DFT results

At the scalar-relativistic LDA level, an isolated neutral Sc–As atom pair (lowest state found, E(AB) − E(A) − E(B)) (remark: not checked against measurements) shows an interaction potential at an internuclear distance of 0.6 Å of 671.1 eV, an interaction potential at an internuclear distance of 0.7 Å of 404.4 eV, an interaction potential at an internuclear distance of 0.8 Å of 257.3 eV, an interaction potential at an internuclear distance of 0.9 Å of 166.0 eV, an interaction potential at an internuclear distance of 1 Å of 106.6 eV and an interaction potential at an internuclear distance of 1.1 Å of 68.24 eV.

According to scalar-relativistic MP2, an isolated neutral Li–Ru atom pair (lowest state found, E(AB) − E(A) − E(B)) (remark: not checked against measurements) has an interaction potential at an internuclear distance of 0.8 Å of 60.80 eV, an interaction potential at an internuclear distance of 0.9 Å of 36.93 eV, an interaction potential at an internuclear distance of 1 Å of 22.25 eV, an interaction potential at an internuclear distance of 1.1 Å of 13.39 eV, an interaction potential at an internuclear distance of 1.2 Å of 8.317 eV and an interaction potential at an internuclear distance of 1.3 Å of 5.372 eV.

At the scalar-relativistic PBE0 level, an isolated neutral Se–Sb atom pair (lowest state found, E(AB) − E(A) − E(B)) (remark: not checked against measurements) shows an interaction potential at an internuclear distance of 0.3 Å of 10311.6 eV, an interaction potential at an internuclear distance of 0.35 Å of 6995.1 eV, an interaction potential at an internuclear distance of 0.4 Å of 4936.7 eV, an interaction potential at an internuclear distance of 0.45 Å of 3473.2 eV, an interaction potential at an internuclear distance of 0.5 Å of 2509.6 eV and an interaction potential at an internuclear distance of 0.6 Å of 1419.4 eV.

According to scalar-relativistic CCSD(T), an isolated pair of neutral C and Bi atoms (lowest electronic state found, relative to the separate atoms) (remark: not checked against measurements) has an interaction potential at an internuclear distance of 0.3 Å of 3238.7 eV, an interaction potential at an internuclear distance of 0.35 Å of 2197.4 eV, an interaction potential at an internuclear distance of 0.4 Å of 1547.1 eV, an interaction potential at an internuclear distance of 0.45 Å of 1122.9 eV, an interaction potential at an internuclear distance of 0.5 Å of 831.8 eV and an interaction potential at an internuclear distance of 0.6 Å of 472.7 eV.